Computed values

We ran GW (G0W0@r²SCAN) on C₁₆H₂₂O₈ [P1̄] and found that its calculated band gap is 5.48 eV.
We ran r²SCAN on HfMnIrRh [F4̄3m] and found that its electronic density of states near the Fermi level (within about 0.2 eV) is 0.290 states/eV per atom, its Fermi-surface average of vF is 4.184 10⁵ m/s, its spin polarisation in the vicinity of the Fermi level is 43.27 %, its arithmetic mean of the Voigt and Reuss shear moduli is 76.00 GPa, its Hill-averaged Young's modulus is 202.8 GPa and its single-crystal elastic constant C11 is 262.8 GPa.